Q: What does PBEsol give for Ni2AsBi(11-20) surface [P-6m2] (slab thickness = 5.7 Å)?
A: The average nearest-neighbor distance is 2.419 Å, the z_max − z_min of the slab's atomic positions is 4.267 Å and the shortest interatomic distance d_min is 2.331 Å.

Q: What does PBE give for the (11-20) surface of BeGePAs [R3m] (3.8 Å film)?
A: The average nearest-neighbor distance is 2.196 Å, the z_max − z_min of the slab's atomic positions is 2.502 Å and the shortest interatomic distance d_min is 2.161 Å.